At the ωB97X-D3(BJ) level, gaseous LaCl2(NMe2) (name: dichloro(dimethylamido)lanthanum) shows a La-Cl distance (center to ligand) of 2.634 Å, a La-N distance of 2.236 Å, a Cl-La-Cl angle of 128 degrees, a smallest Cl-La-N angle of 115 degrees and a largest Cl-La-N angle of 116 degrees.